AgCu4Al3 (P3m1), (11-20) surface, 6.8 Å film by HSE06 => density of states within about 0.2 eV of the Fermi level 0.245 states/eV per atom
TaFe (Pm-3m) by SCAN+rVV10 => density of states within about 0.2 eV of the Fermi level 0.622 states/eV per atom, mean Fermi velocity 5.313 10⁵ m/s, spin polarisation near the Fermi level 58.13 %, largest spin moment on one atom 1.426 μB
(101)-oriented Y2SiSe surface (I4_1/amd), d_slab = 10.3 Å by r2SCAN => density of states within about 0.2 eV of the Fermi level 0.101 states/eV per atom
(100)-oriented Sr4Sb2N surface (I4/mmm), d_slab = 10.0 Å by PBEsol => density of states within about 0.2 eV of the Fermi level 1.077 states/eV per atom
Sc3RhIn3Sn2 (P-62m) by r2SCAN => density of states within about 0.2 eV of the Fermi level 0.347 states/eV per atom
(010)-oriented ZrSb surface (Cmcm), d_slab = 5.2 Å by LDA => density of states within about 0.2 eV of the Fermi level 0.919 states/eV per atom
(110)-oriented Nb3Cr surface (Fm-3m), d_slab = 9.0 Å by r²SCAN+SOC => density of states within about 0.2 eV of the Fermi level 1.115 states/eV per atom
(110)-oriented Ti3Mo2Pt surface (P4/mmm), d_slab = 6.7 Å by LDA => density of states within about 0.2 eV of the Fermi level 1.263 states/eV per atom